Crystal; Symmetry; System; Method; Remark; Result
Ni₂CuAuSn₈; I4/mmm; -; optB88-vdW; -; density of states within about 0.4 eV of the Fermi level 0.447 states/eV per atom
InGa₂Al₃Sb₆; P3m1; +2% biaxial strain in the (11-20) plane, other dimensions held; PET-MAD-S 1.6+D3(BJ) (machine-learned potential); -; "energy relative to the unstrained cell 8.512 meV/atom; mean in-plane stress, positive in tension 2.208 GPa"
SrLa₂Te₂F₄; I4/mmm; -; r2SCAN; -; volume 21.3 Å³ per atom
Li2LaLuTe4; P2/m; -; r2SCAN; doubtful; mean electron effective mass 0.43 electron masses